Calculated properties

Formula & System & Method & Result \\
\hline
bare Cu(111) & reaction PhSH → SPh* + H* (by S-H scission; PhSH = benzenethiol), 0.88 nm² cell & r2SCAN+rVV10 & atoms-in-molecules (AIM) charge of the reacting Cu atom at the transition state 0.12 e; atoms-in-molecules (AIM) charge of the reacting S atom at the transition state -0.12 e; atoms-in-molecules (AIM) charge of the reacting H atom at the transition state -0.03 e \\
Cu2O(100) with 5.6 bridging OH per nm² (a model of copper's native oxide) & reaction CoCp(CO)2 → C7H4CoO2* + H* (by C-H scission; CoCp(CO)2 = dicarbonyl(cyclopentadienyl)cobalt), 1.43 nm² cell & r2SCAN+rVV10 & atoms-in-molecules (AIM) charge of the reacting Cu atom at the transition state 0.52 e; atoms-in-molecules (AIM) charge of the reacting O atom at the transition state -1.17 e; atoms-in-molecules (AIM) charge of the reacting C atom at the transition state -0.36 e; atoms-in-molecules (AIM) charge of the reacting H atom at the transition state 0.41 e \\